amorphous SiO₂ surface with an OH density of 4.1 nm⁻², reaction [C2H3O2]* + Ru(dmpd)2 → dmpd* + [C2H3O2]Ru(dmpd) (Ru(dmpd)2 = bis(2,4-dimethylpentadienyl)ruthenium) at a full inhibitor layer of acetic acid (bound by AcOH + OH* → C2H3O2* + H2O; 3.4 per nm²), 1.45 nm² surface unit cell, gas-phase pressure of 10 Pa | transition-state theory on HSE06-D3(BJ)//r2SCAN+rVV10 (remark: not checked against measurements; a higher saddle may lie on the way; from a constrained structure, not a true saddle; one patch of a glass that a learned potential made; the slab has a lower form; with estimated vibrations) | log10 of the rate constant of the reaction from the adsorbed state in s⁻¹ (250 °C) -23.8
amorphous Si3N4 with 4.3 NH2 and 4.3 NH per nm², carrying the product of N-H* + Ru(C6H6)(chd) → N-Ru(C6H6)(chd·H)*, reaction Ru(C6H6)(chd·H)* + H2 → RuH(C6H6)(chd·H)* + H* (with that H on an atom that held the fragment), 1.16 nm² surface unit cell, gas-phase pressure of 10 Pa | transition-state theory on rev-vdW-DF2//r2SCAN+rVV10 (remark: not checked against measurements; a lower path may exist; its edge-sharing tetrahedra may be unusually reactive; one patch of a glass that a learned potential made; the precursor's own reaction is doubtful; the slab has a lower form; with estimated vibrations) | log10 of the rate constant of the reaction from the adsorbed state in s⁻¹ (250 °C) 7.4